First-principles data

DFT (r2SCAN) run on tetragonal MnFePdNi (1 1 0) surface (P4mm, no. 99), thickness t = 7.6 Å (remark: doubtful: it includes the strain energy of another functional's geometry) finished: surface energy per unit area = 1.76 J m⁻²
B3LYP run on trigonal Ga2InP3 (P3m1, no. 156), Ti_Ga center (site 1 of 2), 1/8 substitution (remark: doubtful) finished: computed maximum bandgap in the neighbourhood of the Fermi energy = 0.699 eV, total magnetization of the cell = 1 Bohr magnetons, largest local magnetic moment (spin contribution) = 0.744 Bohr magnetons
mBJ run on MgZnGa4O8 (F-43m) finished: computed VBM–CBM gap = 4.62 eV; vs measured: Zn0.5Mg0.5Ga2O4 (alloy, spinel, Fd-3m): band gap = 4.75 eV (single crystal)
WC run on α-chromium (1 1 1) surface, thickness t = 4.9 Å (remark: doubtful: it includes the strain energy of another functional's geometry) finished: surface energy per unit area = 3.84 J m⁻²; vs measured: Cr (bcc, Im-3m): mean surface energy = 2.32 J/m² (value for 0 K)